First-principles data

In2Sn7 (P-31m), (0001) surface, 8.6 Å film
functional: HSE06
remark: doubtful: it includes the strain energy of another functional's geometry
γ_surf: 0.33 J m⁻²

orthorhombic InAlS3 (Cmc21, no. 36), atomically thin sheet, 2 layers thick
functional: LDA
electron affinity (EA): 4.93 eV

monoclinic MnCl4 (manganese tetrachloride) (C2/c, no. 15), neutral interstitial Cl, supercell size: 30 atoms
functional: vdW-DF-C09
net μ_spin per cell: 19 μ_B
maximum site-projected spin moment: 3.635 μ_B

MgSb2F8, sheet
functional: N12
electron affinity (EA): 1.53 eV